First-principles data

Crystal; Space group; Case; Method; Result
LaLuY2O6; Pm; -; DFT (PBEsol); CBM effective mass 1.11 m0
lanthanum yttrium sulfide; P3m1; uniaxial strain ∥ [11-20]: +0.5%; MACE-MPA-0+D3(BJ) (machine-learned potential); lowest zone-centre optic mode frequency (negative when imaginary) 73.83 cm-1
Li9P2N; R-3m; -; optB86b-vdW; calculated energy band gap 1.01 eV
Si5GeN8; Pm; -1.5% biaxial strain in the (001) plane; r2SCAN meta-GGA; mean atomic volume 10.5 Å^3/atom